Formula  Symmetry  Functional  Remark  Result
SrSnS2  Pm  PBEsol  -  lowest optical phonon at the zone centre (negative if imaginary) 64.76 cm⁻¹
Mg₂ScPd₂  C2/m  HSE12  without LO-TO splitting  highest zone-center phonon frequency 277 cm⁻¹